According to HSE06+D3(BJ), a neutral Zr-on-Te antisite (site 4 of 7) in HfZr3STe7 (P3m1) (48-atom cell, from the pure elements) (remark: doubtful: it includes the strain energy of another functional's geometry) has a defect formation energy of 3.72 eV.
At the MS0 level, Pt4Sn (I4/m, no. 87) (remark: doubtful: it includes the strain energy of another functional's geometry) shows an energy of formation of -0.21 eV/atom.
According to r²SCAN, W-site Nb in ZnWF6 (R-3, no. 148) (1 in 4) has a lattice constant a of 5.040 Å, a lattice constant c of 14.20 Å, a mean distance from the doped site to its 6 nearest neighbours of 1.973 Å and a change in volume per atom of 0.961 %.
At the HSE06+D3(BJ) level, Pt2SeS3 (P-3m1) (remark: doubtful: it includes the strain energy of another functional's geometry) shows an energy of mixing from PtS2 and PtSe2 in the P-3m1 structure of 5.260 meV/atom.